Computed values

DFT (PBEsol) gives wurtzite GaN (P63mc) (at 9 GPa) a relative volume change of -4.193 %.